AlAsGa6Sb6 in Imm2, neutral Al antisite on the Sb site (site 2 of 3), 28-atom cell, μi = μi(pure element); GGA-PBEsol (remark: doubtful); formation enthalpy 1.44 eV
Pd2Sn3 in P63/mmc, (0001) surface, thickness t = 19.5 Å; LDA; mean density of states in a window of roughly ±0.2 eV centred on EF 0.424 states/eV per atom
BaCuO7P2 in P-1, Ba-site Lu, 1 of 4 replaced; GGA-PBEsol; net spin magnetisation per cell 3 μB; maximum site-projected spin moment 0.576 μB
BiGaHf2Pt2 in I-42d; r²SCAN; cell length a 6.331 Å; lattice parameter c 12.60 Å; ρ 13.50 g/cm3; ⟨dNN⟩ 2.672 Å; shortest interatomic contact 2.640 Å
Pt4Sr3Zn4 in Immm, neutral Zn-site vacancy (3-fold site), simulation box of 33 atoms; GGA-PBEsol; mean density of states in a window of roughly ±0.4 eV centred on EF 0.346 states/eV per atom
Hf5Ir6Mg in Immm, (001) surface, thickness t = 6.5 Å; GGA-PBEsol (remark: doubtful); mean density of states in a window of roughly ±0.2 eV centred on EF 0.697 states/eV per atom
hexagonal YGaO3 in P63cm, Se substituting for O (site 3 of 4), 1 in 18; SevenNet-l3i5 (machine-learned potential); substitution energy 4.03 eV
CSSc4Se2 in I-4m2; PET-OMat-S (machine-learned potential) (remark: doubtful: the cell and its end members may not have kept one structure); E_mix (ref. Sc4CS3 and Sc4CSe3, both I4/mmm) 8.515 meV per atom
Ba4BrHN2 in R-3m, (11-20) surface, thickness t = 8.0 Å; LDA; ionization potential 1.84 eV
IrPTe in P213, (001) surface, thickness t = 12.0 Å; SG4 (remark: doubtful: it includes the strain energy of another functional's geometry); surface formation energy 1.37 J m⁻²
Co2Ni3 in I4/mmm; EAM (force field); volume per atom 11.8 Å3/atom
AgAl3As2Te2 in P-4m2; GGA-PBEsol; average electron effective mass 0.38 m0